* ordered Mg<sub>0.75</sub>Zn<sub>0.25</sub>O (space group P3m1, No. 156), biaxially strained by +1.5% in the (0001) plane: mBEEF strain energy 4.327 meV atom⁻¹, mean biaxial stress (tension positive) 3.627 GPa
* ordered Ge<sub>0.2</sub>Si<sub>0.8</sub> (space group I-4m2, No. 119), at p = 1 GPa: r²SCAN calculated electronic band gap 0.68 eV; vs measured: Ge0.2Si0.8 (alloy, amorphous): optical gap = 1.62 eV (film, hydrogenated (a-Si1-xGex:H), glow discharge)
* Ti2MoNi (space group P4/mmm): PET-OMat-S (machine-learned potential) cell volume per atom 14.7 Å^3/atom
* Sr2SnF8 (space group C2/m): SevenNet-0 (machine-learned potential) minimum optical phonon frequency ω<sub>min</sub> at the Γ point (imaginary modes negative) 84.84 cm^-1
* Mg<sub>2</sub>NF (space group I4<sub>1</sub>/amd, No. 141), biaxially strained by +1% in the (110) plane: PBEsol (remark: without LO-TO splitting) highest Γ-point phonon frequency 554 cm^-1
* Ga<sub>3</sub>Al<sub>4</sub>P<sub>3</sub>As<sub>4</sub> (space group R3m, No. 160): r²SCAN reciprocal of the direction-averaged inverse hole effective mass 0.266 m_e
* CsMgBeCl5 (space group P1): MS2 (remark: doubtful: it includes the strain energy of another functional's geometry) ΔE<sub>f</sub> -1.86 eV/atom
* Cd<sub>2</sub>Zn<sub>2</sub>SSe<sub>3</sub> (space group Amm2, No. 38): PBEsol minimum optical phonon frequency ω<sub>min</sub> at the Γ point (imaginary modes negative) 37.28 cm^-1
* Li<sub>2</sub>CdSiSeS<sub>2</sub>Te (space group P1, No. 1): r²SCAN average electron effective mass 0.24 m_e
* Ba<sub>2</sub>SrCaTa<sub>2</sub>O<sub>9</sub> (space group P-3m1, No. 164): MACE-MPA-0+D3(BJ) (machine-learned potential) C<sub>44</sub> 78.19 GPa, highest Γ-point phonon frequency of the simulation cell 826.4 cm^-1, Hill-averaged Poisson ratio 0.267, longitudinal sound velocity v<sub>l</sub> (polycrystalline) 5.684 km s⁻¹, v<sub>t</sub> (polycrystal) 3.206 km s⁻¹, Debye characteristic temperature from elastic data 434.3 K
* PtAu<sub>3</sub> (space group P4/mmm, No. 123): HSE06 cell volume per atom 16.9 Å^3/atom
* IrAu<sub>3</sub> (space group I4/mmm, No. 139): r²SCAN bulk resistivity at room temperature 18.7 μΩ-cm